DFT results

[DFT-r2SCAN] 4H-SiC, rhodium substitutional on carbon (RhC), 4H polytype, quasicubic carbon site, +1 charge state: distance from Rh to Si (the 3 nearest Si) = 2.21 Å, stretching force constant between Rh and Si (the 3 nearest Si) = 14.2 eV/Å², distance from Rh to Si (the 4th nearest Si) = 2.24 Å, stretching force constant between Rh and Si (the 4th nearest Si) = 11.7 eV/Å²